Simulation summary

DFT-PBEsol predicts that a neutral Fe vacancy in Fe3C in P6322 (24-atom cell) has a density of states within about 0.4 eV of the Fermi energy of 0.858 states/eV per atom, a spin polarization ratio near the Fermi energy of -27.63 %, a total spin moment ms of the cell of 30.37 μB and a largest single-site spin moment (m_max) of 1.903 μB. OFR2 gives MgSc2Sn in No. 123 a density of states within about 0.4 eV of the Fermi energy of 0.942 states/eV per atom. DFT-r2SCAN gives calcium incorporated on the titanium sublattice in TiCu2Al in No. 225 (1 in 8) a density of states within about 0.4 eV of the Fermi energy of 0.347 states/eV per atom. LAK gives Mn2CoGa in No. 216 a density of states within about 0.4 eV of the Fermi energy of 0.577 states/eV per atom, a spin polarization ratio near the Fermi energy of -31.51 % and a largest single-site spin moment (m_max) of 3.637 μB. DFT-r2SCAN gives Pd3Ag2Sn in C2/m a density of states within about 0.4 eV of the Fermi energy of 0.283 states/eV per atom. DFT-HSE06 predicts that zinc incorporated on the germanium sublattice (next to 3 Hf and 6 Rh) in HfRhGe in No. 157 (1 in 9) has a density of states within about 0.4 eV of the Fermi energy of 0.410 states/eV per atom. DFT-HSE06 gives a neutral In-on-Pt antisite (site 2 of 3) in Y2Pt4InGa3 in P-4m2 (30-atom cell) a density of states within about 0.4 eV of the Fermi energy of 0.440 states/eV per atom. DFT-PBEsol predicts that aluminum incorporated on the platinum sublattice (site 4 of 4) in Fe3Pt5 in No. 10 (1 in 20) has a density of states within about 0.4 eV of the Fermi energy of 0.856 states/eV per atom, a spin polarization ratio near the Fermi energy of 2.03 %, a total spin moment ms of the cell of 0.826 μB and a largest single-site spin moment (m_max) of 3.115 μB. DFT-r2SCAN predicts that a neutral indium monovacancy in Ni5InP in No. 123 (28-atom cell) has a density of states within about 0.4 eV of the Fermi energy of 0.877 states/eV per atom. r²SCAN+D3(BJ)-ATM predicts that nitrogen incorporated on the carbon sublattice in MAX-phase Ti2GaC (1 in 8) has a density of states within about 0.4 eV of the Fermi energy of 0.347 states/eV per atom. DFT-HSE06 predicts that a neutral N vacancy in Zr6CN2 in P-31m (27-atom cell) has a density of states within about 0.4 eV of the Fermi energy of 0.613 states/eV per atom. rev-vdW-DF2 predicts that cadmium incorporated on the tungsten sublattice in epsilon-Fe2N-type ditungsten carbide (1 in 18) has a density of states within about 0.4 eV of the Fermi energy of 0.491 states/eV per atom. r²SCAN+rVV10 gives a neutral tantalum monovacancy (next to 12 Cr, 3 Ga and 1 Ta) in Ta3Cr8Ga in No. 156 (36-atom cell) a density of states within about 0.4 eV of the Fermi energy of 0.858 states/eV per atom. DFT-r2SCAN predicts that RuRh3 in No. 139 has a density of states within about 0.4 eV of the Fermi energy of 1.175 states/eV per atom. SCAN+rVV10 gives Cd substituting for Ag in Au3AgSn3 in R-3 (1 in 4) a density of states within about 0.4 eV of the Fermi energy of 0.344 states/eV per atom. DFT-r2SCAN gives a neutral tungsten monovacancy (site 2 of 3) in Ti2W3C2N3 in No. 156 (40-atom cell) (remark: doubtful: the cell isn't fully relaxed) a density of states within about 0.4 eV of the Fermi energy of 0.278 states/eV per atom, a spin polarization ratio near the Fermi energy of -1.14 %, a total spin moment ms of the cell of 4.117 μB and a largest single-site spin moment (m_max) of 0.509 μB.